First-principles data

- monoclinic Cu4AgCo in C2/m, No. 12, superlattice, 2/2 stacking: HSE06 hybrid DFT (remark: doubtful: it includes the strain energy of another functional's geometry) formation energy 0.12 eV atom⁻¹
- ZrVTe4 in P-3m1, 1 + 1 superlattice: r2SCAN+D3(BJ)+SOC total magnetic moment per atom 0.23 Bohr magnetons per atom
- trigonal HgAgHf4N2 in P-3m1, No. 164, superlattice, 2/2 stacking: HSE12+SOC computed band gap Eg 0.00 eV
- BiHfTe, 2D form, double layer, interlayer rotation 180°, Te at the Bi top site: SG4 (remark: doubtful) E_vac − EF 4.52 eV
- CoPdPt6Ge4 in Pm: DFT (PBEsol) avg. distance from Ge to its 7 NNs 2.519 Å
- Zr2PdAuGa2 in P-3m1, 2 + 2 superlattice: HSE06 hybrid DFT formation energy -0.75 eV atom⁻¹
- triclinic Zn2SiGeP2Sb2 in P1, No. 1, superlattice, 1/1 stacking: GLLB-SC hole effective mass (harmonic mean over directions) 0.174 m_e
- CoAgPtNiAl4 in Pmmm, 1 + 1 superlattice: HSE06 hybrid DFT computed band gap Eg 0.00 eV